| crystal | symmetry | system | functional | calculated band gap [eV] | lab value |
|---|---|---|---|---|---|
| PtZr | Pmma | with the lattice vectors of TiPt | HISS | 0.00 | unstrained PtZr (Cmcm): band gap 0 eV (a metal, no gap) |